Simulation summary

a-InGaZnO (In:Ga:Zn = 3:1:2), O atom (bonded to 2 Ga and 2 Zn at 1.86 to 2.08 Å), pristine, quenched model 2
functional: LAK on r2SCAN geometries
remark: such values missed their lab check; a learned potential made the glass
quadrupole coupling C_Q of ¹⁷O: -3.19 MHz

a-InGaZnO4 (cooling rate 3 K/ps), O atom (bonded to 2 In, 1 Ga and 1 Zn; 2.53 Å from the defect) at an O vacancy holding one H (charge -1; as H on metal; the missing O was bonded to 2 Ga and 1 Zn; nearest metals Ga at 1.6 Å, Zn at 1.7 Å, Ga at 2.1 Å, Ga at 3.1 Å and Zn at 3.5 Å)
functional: LAK on r2SCAN geometries
remark: such values missed their lab check; a learned potential made the glass; it may ionize in a larger cell; metals trap two of the electrons, and in HSE06 such forms are almost never as stable as charge +1; the sign means little, as η is near 1
quadrupole coupling C_Q of ¹⁷O: -1.57 MHz